Simulation summary

Q: What does r²SCAN give for MnCo2Ge [Fm-3m]?
A: The DOS within ~0.4 eV of EF is 0.374 states/eV per atom, the spin polarisation near the Fermi level is 58.75 % and the maximum site-projected spin moment is 3.243 μ_B.
Experiment gives MnCo2Ge (Fm-3m) an ordered moment of 3.6 μB (L21, for Mn).

Q: What does r²SCAN give for Ga₇Al₃(110) [C2/m] (15.3 Å thick)?
A: The WF is 4.35 eV.

Task: estimate the PET-OMAD-S (machine-learned potential) result for the point defect Bi(Sn) (site 1 of 2) in Sn₆AsTe₃S₂ [C2/m] (1 out of 18).
Answer: substitutional energy 0.15 eV

Task: estimate the r²SCAN result for the neutral point defect Mnᵢ in La₂Zn₃MnGe₄ [P-4m2] (simulation box of 30 atoms).
Answer: DOS within ~0.4 eV of EF 0.347 states/eV per atom, spin polarisation near the Fermi level -29.70 %, net μ_spin per cell 13.68 μ_B and maximum site-projected spin moment 3.941 μ_B

Q: What does HSE give for TiTaW₂(110) [F-43m] (6.7 Å thick)?
A: The computed electronic band gap is 0.00 eV.

Task: estimate the vdW-DF result for the (010) surface of Nb5Ge [Cmmm] (13.5 Å film).
Answer: DOS within ~0.2 eV of EF 1.131 states/eV per atom

Task: estimate the rVV10 result for PtSnV₂Se₈ [C2/m].
Answer: DOS within ~0.4 eV of EF 0.629 states/eV per atom, spin polarisation near the Fermi level 55.66 %, G_Hill 20.20 GPa, aggregate Young's modulus Y (VRH) 52.61 GPa, maximum site-projected spin moment 1.277 μ_B and Poisson's ratio νH in the Hill approximation 0.302

Q: What does HSE give for a thin film exposing the (010) face of AgAuCuSn (thickness t ≈ 9 Å (ordered-cell indices), Ni substitution at the outermost Ag sites)?
A: The WF is 4.66 eV.

Q: What does DD-RSH-CAM give for the neutral point defect Oᵢ in zinc(II) oxide [P3m1] (simulation box of 30 atoms)?
A: The computed width of the largest electronic gap close to EF is 3.841 eV and the computed energy gap between occupied and unoccupied states is 3.841 eV.
When undoped ZnO (wurtzite, P63mc) is measured, the band gap is 3.2 eV.

Q: What does r2SCAN+D3(BJ)-ATM give for Sr₄SbP₂ [I-42d]?
A: The DOS within ~0.4 eV of EF is 0.763 states/eV per atom.

Q: What does LDA give for cesium nonachlorodibismuthate(0001) [P321] (9.4 Å thick)?
A: The VBM depth below vacuum is 6.59 eV.

Q: What does vdW-DF-cx give for Ca₂LaY [P4mm]?
A: The DOS within ~0.2 eV of EF is 1.319 states/eV per atom and the mean Fermi velocity ⟨vF⟩ is 2.009 10⁵ m/s.

Task: estimate the GGA-PBEsol result for K₂VBr₆ [Fm-3m].
Answer: ΔEf -1.36 eV/atom

Q: What does r²SCAN give for the neutral point defect V(Ta) (site 4 of 5) in Ta₇Mo [Pmmm] (simulation box of 32 atoms)?
A: The DOS within ~0.4 eV of EF is 1.115 states/eV per atom.

Task: estimate the PBEsol+U result for the neutral point defect Liᵢ in CoBiAsO₅ [P-1] (simulation box of 32 atoms).
Answer: net μ_spin per cell 11 μ_B and maximum site-projected spin moment 2.786 μ_B

Q: What does PET-OMat-S+D3(BJ) (machine-learned potential) give for W₃Mo₂S₆Se₄ [Cm]?
A: The lowest Γ-point phonon frequency excluding acoustic modes (imaginary reported as negative) is 53.02 cm-1.

Task: estimate the HSE result for the (110) surface of Sc3CuO [Cmcm] (6.3 Å film) (remark: doubtful: it includes the strain energy of another functional's geometry).
Answer: surface energy γ 1.45 J/m^2

Task: estimate the r²SCAN result for a neutral Pt-on-Y antisite in Y2PtN2 [I4/mmm] (25-atom cell).
Answer: average outward movement of the atoms coordinating the defect site -0.066 Å and greatest distance moved by any host atom 0.194 Å

Q: What does GGA-PBEsol give for a thin film exposing the (100) face of SrFeCoSi₂ (thickness ≈ 12 Å)?
A: The unit-cell parameter a is 3.954 Å, the cell parameter along the b axis is 10.27 Å, the average nearest-neighbor distance is 2.401 Å and the distance between the outermost atomic planes is 10.29 Å.

Q: What does r²SCAN give for Nb3TaC3 [Cmcm]?
A: The crystallographic density Dx is 9.401 g/cm^3, the average nearest-neighbor distance is 2.174 Å, the unit-cell parameter a is 8.909 Å, the cell parameter along the b axis is 8.783 Å, the c-axis length is 4.476 Å and the mean interatomic distance between niobium and its 5 nearest neighbouring atoms is 2.214 Å.

Q: What does r²SCAN give for the neutral point defect Oᵢ in MnFe₆Ge [P-6m2] (simulation box of 24 atoms)?
A: The greatest distance moved by any host atom is 0.392 Å.

Q: What does r²SCAN give for BaSrPt(11-20) [P3m1] (8.8 Å thick)?
A: The DOS within ~0.2 eV of EF is 0.377 states/eV per atom.

Task: estimate the r²SCAN result for the (10-10) surface of Zr3RhPd2Al3 [P-62m] (6.2 Å film).
Answer: surface energy γ 2.04 J/m^2

Q: What does mBEEF give for Ta₃Nb₃PdPt [R3]?
A: The DOS within ~0.4 eV of EF is 0.994 states/eV per atom.

Q: What does optPBE-vdW give for BaCaPt [P4/nmm] (remark: doubtful)?
A: The DOS within ~0.2 eV of EF is 0.508 states/eV per atom.

Task: estimate the r²SCAN result for Nb₂GaN(11-20) [P6₃/mmc] (7.8 Å thick) (remark: doubtful: it includes the strain energy of another functional's geometry).
Answer: surface energy γ 1.93 J/m^2

Task: estimate the HSE06+BSE result for a two-dimensional structure of Sn₂TeS₆ [P-31m] (1-layer).
Answer: EB of the lowest-lying direct exciton 0.805 eV and lowest bright exciton energy 1.718 eV

Task: estimate the GAM result for the point defect Na(Au) in beta-Ti₃Au (1 out of 8).
Answer: DOS within ~0.4 eV of EF 1.277 states/eV per atom

Task: estimate the OFR2 result for Re substituting for Si (site 4 of 5) in 15R-SiC [R3m] (1 in 35) (remark: doubtful: it includes the strain energy of another functional's geometry).
Answer: substitutional energy 4.77 eV

Q: What does PBEsol+DMFT give for the neutral point defect V(Mg) (site 2 of 5) in Mg₁₅Mn [P-6m2] (simulation box of 48 atoms)?
A: The largest persistent d-electron local moment in the paramagnet is 3.268 μ_B and the largest instantaneous d-electron local moment is 3.389 μ_B.

Task: estimate the r²SCAN result for Ti₂Mn₃Te₄ [Cm] (remark: doubtful).
Answer: net spin moment 0.97 μ_B/atom

Task: estimate the rev-vdW-DF2 result for Ba4SrZn5 [P4/mmm] (remark: doubtful: it includes the strain energy of another functional's geometry).
Answer: ΔEf -0.23 eV/atom